DFT results

reaction TiCl4* + Si* → TiCl3* + SiCl* on Si-terminated C49-TiSi2(021) (axes a < c < b); rev-vdW-DF2 (remark: the barrier may be too low, as DFT didn't follow the whole path; DFT didn't follow the whole path); r(Ti···Cl) of the scissile bond in the transition structure 2.74 Å; Cl-Si bond length in the transition state (forming bond) 2.24 Å; magnitude of the TS imaginary frequency with the slab atoms held fixed 27 cm-1; net atomic Bader charges summed over the adsorbate in the transition state -0.49 e; ZPVE correction to the forward barrier height -0.01 eV